Computed values

Calculations on thermal ALD of Pt on Pt(111) from Pt(CH2CHCH2)2, then H2 (doses: 10 Pa for 2 s then 100 Pa for 10 s, with 5 s purges) with a mean-field microkinetic model on RPBE//rev-vdW-DF2 (worse than guessing on published processes) (remark: this model missed its lab check; the precursor already loosens a ligand as it lands; the model has no sink for the precursor's carbon, so any that stays limits growth; self-limited growth, with solid C favoured) yield a net growth per cycle (GPC) of Pt at 200 °C of 1.4 atoms/nm².